With harmonic transition-state theory on r²SCAN+rVV10//rev-vdW-DF2, we obtain for the reaction Ru(C6H6)(chd)* → Ru(chd)* + C6H6* on Al-terminated RuAl(100) precovered with 14.9 Al per nm² (1.61 nm² cell, chd: 1,3-cyclohexadiene) (remark: the same calculation in rev-vdW-DF2 missed its lab check on clean surfaces' barriers; the barrier may be too high, as the path starts above the reactants' lowest state; the layer is metastable; DFT didn't follow the whole path; may be too fast, as any rise to the separated fragments isn't counted) a log10 k_fwd (s⁻¹) at 200 °C of -5.1, a log10 k_fwd (s⁻¹) at 300 °C of -2.2, a log10 k_fwd (s⁻¹) at 400 °C of -0.2 and a common logarithm of the reaction probability per molecule striking the surface from the gas at 300 °C of -12.6. Calculations on the reaction SiCl4* → SiCl3* + Cl* on Co/Si-terminated CoSi(100) precovered with 1.9 (EtCp) per nm² (1.56 nm² cell) with harmonic transition-state theory on r²SCAN+rVV10//rev-vdW-DF2 (remark: the same calculation in rev-vdW-DF2 missed its lab check on clean surfaces' barriers; DFT didn't follow the whole path; the slab's lower magnetic state isn't used; may be too fast, as any rise to the separated fragments isn't counted) yield a log10 k_fwd (s⁻¹) at 200 °C of 7.6, a log10 k_fwd (s⁻¹) at 300 °C of 8.5 and a log10 k_fwd (s⁻¹) at 400 °C of 9.1.